Simulation summary

crystal  case  theory  remark  result
gaseous Zn(SiMe3)  name: (trimethylsilyl)zinc  binary-encounter-Bethe (BEB) theory on Hartree-Fock orbitals with an ωB97M-V threshold  not checked against measurements  electron-impact ionisation rate coefficient for Maxwellian electrons at kT = 2 eV 1.6e-15 m³/s; electron-impact ionisation rate coefficient for Maxwellian electrons at kT = 3 eV 7.2e-15 m³/s; electron-impact ionisation rate coefficient for Maxwellian electrons at kT = 5 eV 3.2e-14 m³/s; electron-impact ionisation rate coefficient for Maxwellian electrons at kT = 10 eV 1.3e-13 m³/s
amorphous Ga-Zn oxide (Ga:Zn = 5:1)  O atom (bonded to 2 Ga and 1 Zn; 3.11 Å from the defect) at interstitial H (charge +1; as a hydroxyl; nearest metals Ga at 2.3 Å, Ga at 2.4 Å, Zn at 2.4 Å, Ga at 2.7 Å and Ga at 2.8 Å)  r2SCAN  such values missed their lab check; a learned potential made the glass  ¹⁷O QCC (C_Q) 5.76 MHz; electric-field-gradient (EFG) asymmetry η 0.41
one Zn atom on free-standing monolayer graphene with three missing atoms forming a trivacancy  -  RPBE on r2SCAN+rVV10 geometries  the same calculation in r2SCAN+rVV10 missed its lab check  binding strength at the deepest site, measured from the isolated atom (positive if bound) 1.19 eV; relative energy of the deepest site (zero: adatom on pristine sheet) -1.29 eV
polar Pca2₁ phase of ZrO2 with 6.25 cat.% Ti  Zr30Ti2O64 SQS (one configuration), (111) film, in-plane strain +2% biaxial, single domain, long axis labelled 1, polarization axis labelled 3 with its sense taken from the fluorite parent  r2SCAN+rVV10  not checked against measurements  d33,f along the film normal -0.55 pm/V